Simulation summary

| crystal | symmetry | method | result |
|---|---|---|---|
| trigonal Ni<sub>7</sub>Au<sub>2</sub> | P-31m | r2SCAN | interband ε2 (3 eV) 9.1; interband ε2 (5 eV) 6.2 |
| tetragonal NaZnVO<sub>4</sub> | I-4 | r2SCAN | distance to the next valence band 0.15 eV |
| monoclinic TlCa<sub>2</sub>PuCl<sub>8</sub> | P2/m | r2SCAN+rVV10 | nearest neighbours (Ca–Cl) 2.70 Å; nearest neighbours (Pu–Cl) 2.70 Å; nearest neighbours (Tl–Cl) 3.04 Å |
| KMnNpCl6 | P-31c | r2SCAN+U+rVV10 | formation energy -2.09 eV/atom |
| monoclinic Mg<sub>3</sub>In<sub>2</sub>Ga<sub>2</sub> | C2/m | r2SCAN | electrons per atom (filled shells, In 5s) 1.4; band centre from the Fermi level (filled shells, In 5s) -4.90 eV; electrons per atom (filled shells, In 5p) 2.2; band centre from the Fermi level (filled shells, In 5p) -3.50 eV; electrons per atom (filled shells, Ga 4s) 1.5; band centre from the Fermi level (filled shells, Ga 4s) -5.82 eV |
| rhombohedral Hf<sub>3</sub>C<sub>2</sub> | R-3m | r2SCAN | nearest neighbours (Hf–C) 2.24 Å |
| tetragonal Sc<sub>2</sub>RhIn | P4/mmm | r2SCAN | mean Bader charge (Sc) 1.48 e; mean Bader charge (Rh) -1.85 e; mean Bader charge (In) -1.12 e |
| monoclinic Li<sub>2</sub>Ag<sub>3</sub>OsO<sub>6</sub> | C2/m | r2SCAN | volume 12.0 Å³/atom |